We ran transition-state theory on rev-vdW-DF2//r2SCAN+rVV10 (no better than guessing on published processes) on the initial uptake of MoO2Cl2 after the inhibitor (diethylamino)trimethylsilane (100 Pa; a layer with a one-molecule gap in each cell wherever it stays) on bare molybdenum(110) versus amorphous SiO2, OH coverage 4.1 nm⁻² (precursor partial pressure 10 Pa) (remark: this method missed its lab check on sticking probabilities; first steps on ideal surfaces, not a film's selectivity; one patch of a glass that a learned potential made; the slab has a lower form; this approach missed its lab check on selectivity; uptake on Mo(110) may be too high) and found that its log10 of the uptake rate ratio of Mo(110) to SiO2 at 250 °C is 7.5.